Calculated properties

We ran HSE06 on InGa6N4As3 in R3m and found that its average volume per atom is 16.5 Å³ per atom.
When AgNaZn<sub>3</sub>O<sub>4</sub> in Cm, No. 8 is calculated with PBEsol, the average volume per atom is 12.8 Å³ per atom.